Calculated properties

1. PbSnSe4O12 (space group #2): SCAN+rVV10 E_mix (ref. SnSe2O6 and PbSe2O6, both P21/c) -0.093 meV/atom